DFT results

O vacancy with 2 N in place of 2 O beside it near the interface of amorphous Al2O3 on β-Ga2O3(-201), 1.1 Å into the amorphous Al2O3 from interface 1 by HISS (remark: one site in one model; one charge is only metastable; the glass itself may hold the carrier; the defect moves or rebonds away from this site; includes a wider rearrangement of the stack; the same calculation in HSE06 missed its lab check) => transition level above valence band of β-Ga2O3 (0/-2) 6.14 eV
O vacancy plus H close to the interface between amorphous SiO2 and β-phase Ga2O3(-201), 1.0 Å into the β-Ga2O3 from interface 1 by TASK (remark: one site in one model; the passivant doesn't stay bonded at the defect; an unsure charge correction; its depth differs with its charge; the same calculation in HSE06 missed its lab check) => transition level above valence band of β-Ga2O3 (+3/+1) 1.97 eV